Calculations on the reaction CH* → C* + H* on Si-terminated Mo3Si(110) with rev-vdW-DF2 (remark: not checked against measurements) yield a reaction energy at infinite separation of the adsorbed species of 1.02 eV.
Calculations on low-k OSG Si-C scission by F⁻(aq) with NH₄⁺(aq) (cluster model SiF₃-CH₃) (reactants plus 3 explicit H2O, preformed etchant complex conc. 1 M, associative mechanism, alt. to lowest path found) with LC-ωPBE-D3(BJ)/SMD//B3LYP-D4 (remark: this method missed its lab check) yield a Gibbs free energy barrier at 25 °C (largest rise from the reactants or any preceding minimum) of 129.7 kJ mol⁻¹.
With DD-r²SCAN, we obtain for interstitial Au in diamond cubic Si (Fd-3m) (net spin 0 μB at charge +1 and 1 μB at charge 0) (remark: one charge is never the lowest (negative U); one vibration describes it poorly; from an extrapolated curve; such barriers missed their lab check, and real ones can be far lower) a classical activation energy for electron capture at charge +1, from the CC diagram of 0.02 eV and a Marcus activation energy for electron capture by the defect in charge state +1 of 0.00 eV.
Calculations on a Zn atom (bonded to 4 O; 3.43 Å from the defect) at interstitial H (charge -1; as H on metal; nearest metals Zn at 1.6 Å, Zn at 1.8 Å, Zn at 2.3 Å, Zn at 3.1 Å and In at 3.3 Å) in amorphous In-Zn oxide (In:Zn = 1:2) with HSE06 on r²SCAN geometries (remark: such values missed their lab check; a learned potential made the glass; usually not the lowest form at this charge; includes a lasting rearrangement of the glass) yield a ⁶⁷Zn quadrupolar coupling constant C_Q of 12.4 MHz.
With r²SCAN+rVV10, we obtain for a free-standing (001) slab of polar orthorhombic (Pca21) Hf₀.₅Zr₀.₅O₂ with 6 cation layers (polar axis c, Hf and Zr in alternate planes, with 1 × (O replaced by N on the positive face and O replaced by F on the negative face) per 26 Å² cell) (remark: not checked against measurements) an effective coordination number (ECoN) of cation layer 1 from the positive polar face of 5.0, an effective coordination number (ECoN) of cation layer 2 from the positive polar face of 6.7, an effective coordination number (ECoN) of cation layer 3 from the positive polar face of 6.7, an effective coordination number (ECoN) of cation layer 4 from the positive polar face of 6.8, an effective coordination number (ECoN) of cation layer 5 from the positive polar face of 6.7 and an effective coordination number (ECoN) of cation layer 6 from the positive polar face of 5.8.
Calculations on V_In–Zn_In in bixbyite indium sesquioxide (Ia-3) (charge -1, spin 1/2, on the In site with 6 O at a mean 2.18 Å and the In site with 6 O at a mean 2.19 Å, about C1 symmetry, nucleus: Zn with 5 O at 2.04 to 2.17 Å, part of the defect, 2.73 Å from the atom with the most spin) with r²SCAN on HSE06 geometries yield an eQV_zz/h (⁶⁷Zn) of 16.6 MHz and a Voronoi atomic spin population ρ of 0.001 electrons.
Calculations on the gas-phase dissociation AlEtCl2⁺ → AlCl2 + C2H5⁺ with ωB97M-V//ωB97X-D3(BJ) (remark: not checked against measurements) yield an E_diss at 0 K of 1.88 eV.
Calculations on Cl substituting for Al at the Σ3 (111)[1-10] symmetric tilt grain boundary in CsCl-type RuAl (3.24 solute atoms per nm²) with r2SCAN yield a minimum Cl-Ru distance of 2.31 Å, a minimum Cl-Al distance of 2.86 Å, a net atomic charge of the Cl solute from Bader analysis of -0.52 e and a Δδ_n (normal expansion, relative to clean GB) of 0.05 Å.
Calculations on dissolved Mo in Os (P63/mmc) with optB86b-vdW on r²SCAN geometries (remark: the same calculation in r2SCAN missed its lab check on differences between solutes) yield an equilibrium activation enthalpy of vacancy-assisted diffusion, with its most stable site as the zero of energy of 6.41 eV.
With LDA, we obtain for monoclinic (P21/c) HfO2 with La on 12.5% of the cation sites and compensating vacancies on 3.12% of the O sites (clamped to the polar phase's (001) plane at 0% biaxial strain, in its own lowest orientation, one quasi-random Hf28La4O62 cell) (remark: not checked against measurements) an average low-frequency dielectric constant at constant strain of 18.3, an out-of-plane static permittivity at fixed strain, long axis along the film normal and twofold axis in plane of 16.0, an orientationally averaged ε_∞ of 4.94, a smallest principal component of the clamped static dielectric tensor of 15.9, an ε_2^S (static, ε_1^S ≤ ε_2^S ≤ ε_3^S, principal values) of 19.0 and a highest principal static relative permittivity at constant strain of 19.9.
With r²SCAN+rVV10//rev-vdW-DF2, we obtain for the CH₂CHCH* → C₂H₂* + CH₂* reaction on silicon-terminated IrSi(011) (axes b < a < c) (remark: the same calculation in rev-vdW-DF2 missed its lab check) a forward activation barrier from the adsorbed reactant of 1.60 eV.
With binary-encounter-Bethe (BEB) theory on Hartree-Fock orbitals with an ωB97M-V threshold, we obtain for gaseous Al(NMe3) (name: (trimethylamine)aluminium) (remark: not checked against measurements) a total electron impact ionisation cross-section at 50 eV of 15.8 Å², a total electron impact ionisation cross-section at 70 eV of 15.7 Å², a total electron impact ionisation cross-section at 100 eV of 14.5 Å², a total electron impact ionisation cross-section at 200 eV of 10.9 Å², a total electron impact ionisation cross-section at 500 eV of 6.16 Å² and a total electron impact ionisation cross-section at 1000 eV of 3.68 Å².
Calculations on the etch step (*O)2SiF2 + HCl(g) + H2O(g) → (*O)SiClF2 + *OH + H2O(g) (HCl breaking the Si-O back bond, with H2O as the proton's relay; once the site has reacted with 1 HF) on OH-covered amorphous SiO₂ (4.1 nm⁻²) (initial bond lengths at one Si site: Si–F 1.57 and 1.58 Å, Si–O 1.59 and 1.61 Å, cell area 1.45 nm²) with r²SCAN+rVV10 (remark: one patch of a glass that a learned potential made; one site of one small amorphous model; the surface is metastable, as it has a lower form) yield a lower-bound estimate of the imaginary harmonic frequency at the transition state of 44 cm⁻¹.
Calculations on CH₃C* → CH₂C* + H* on W(110) with RPBE//rev-vdW-DF2 yield a forward activation barrier from the adsorbed reactant of 0.72 eV.
With transition-state theory on rev-vdW-DF2//r²SCAN+rVV10, we obtain for the reaction [CH3O3S]* + MoCl5 → Cl* + [CH3O3S]MoCl4* at a full inhibitor layer of methanesulfonic acid (bound by MeSO3H → CH3SO3* + ½ H2; 5.9 per nm²) on bare Mo(110) slab (in-plane cell area 1.54 nm², pressure of the gas 10 Pa) (remark: not checked against measurements; each molecule is taken to wait as the bound ion; from a constrained structure, not a true saddle; includes a rearrangement of the surface; the adsorbed precursor is ionized, so this holds only at about one per cell; the product can fall back, so it assumes a further step that takes 1 s; the top may be a constrained point on the way into the layer; with estimated vibrations) a lg(r_net / s⁻¹) per site, competing pathways excluded, T = 250 °C of -16.0, a lg(r_net / s⁻¹) per site, competing pathways excluded, T = 400 °C of -15.6 and a lg(r_net / s⁻¹) per site, competing pathways excluded, T = 550 °C of -15.4.
Calculations on an extra Ru atom in organosilicate glass (SiCOH) whose bridges are one-quarter CH₂ (averaged over the lowest-energy site in each cell) with HSE06 on r²SCAN geometries (remark: not checked against measurements; the glass is a bond-switching model; charge or spin leaves the guest in some cells; an electronic state is unsure; inside a band) yield a (+3/+2) triple donor level above the valence band of -0.91 eV.